DFT results

Al6Fe6Ca (No. 71); DFT-r2SCAN; density 4.83 g/cm³; energy above competing phases 31 meV/atom; cohesive energy 4.21 eV/atom; states at Fermi level 0.45 per eV per atom
Cs2ZrSnTe4 (P2/c), (121) surface; r²SCAN+rVV10; surface energy 0.27 J/m2
HfSc6B8N2Cl (No. 160); DFT-r2SCAN; mean surface energy of the equilibrium shape 0.90 J/m²; share of the equilibrium shape on its main form of face 74 %; flatness of the equilibrium shape 5.84; elongation of the equilibrium shape 1; formation energy of a 5 nm particle -1.151 eV per atom
Nb3N(210) (No. 62); DFT-r2SCAN; work function 4.10 eV
BeGd2B2O7 (No. 113); DFT-HSE06; calculated least direct gap 7.00 eV
NbLi5O5(010) (No. 12); DFT-r2SCAN; surface energy 0.63 J/m2
Al2Cu3YO6 (No. 12); DFT-r2SCAN; shear modulus 66 GPa; Young's modulus 173 GPa
CuCl2 (Pnnm); HSE06+D3 (remark: the magnetic order is undecided); net moment 0.00 μB/atom
Zr3ScN (No. 221); DFT-r2SCAN; net moment 0.00 μB/atom
Ga3TlAs4 (No. 121); the study of doping limits (r²SCAN+rVV10, against HSE06's band edges); p-type doping limit above the valence-band top -0.21 eV; n-type doping limit below the conduction-band bottom -0.56 eV
Mg3SbN (Pm-3m), neutral N vacancy, N-rich; DFT-r2SCAN; defect formation energy 3.20 eV
SnZn2SiN4 (No. 7); DFT-HSE06; calculated least direct gap 2.98 eV; calculated band gap with spin-orbit coupling 2.89 eV
Ag3NaGe2O6 (No. 1); DFT-r2SCAN; net moment 0.00 μB/atom
SrCaSiO4 (Pnma); DD-r²SCANH with spin-orbit coupling; excess of the least direct gap over the band gap by DD-r2SCANH 0.09 eV
GaAgSc2(110) (No. 225); DFT-r2SCAN; work function 3.90 eV
AlGaBeGeN4 (No. 7); DFT-r2SCAN; bulk modulus 203 GPa
Zr2N(111) (No. 136); DFT-r2SCAN; work function 3.87 eV
In4Rh5Ca (No. 12); DFT-PBEsol; net moment 0.00 μB/atom
Hf3GeSi2O12 (C2/c); DFT-r2SCAN; calculated band gap 5.25 eV
Ni4La7Sb3Te6 (No. 157); r²SCAN+rVV10; density 6.15 g/cm³; energy above competing phases 124 meV/atom; cohesive energy 4.92 eV/atom
AlTi4C3(10-10) (No. 194); DFT-r2SCAN; surface energy 2.15 J/m2
WPdMgO6(0001) (No. 149); DFT-r2SCAN; ionization energy 8.05 eV
Y3Si6N11 (No. 100); DFT-r2SCAN; density 4.12 g/cm³; cohesive energy 6.19 eV/atom
GeSi2O6 (No. 15); DFT-HSE06; calculated least direct gap 6.79 eV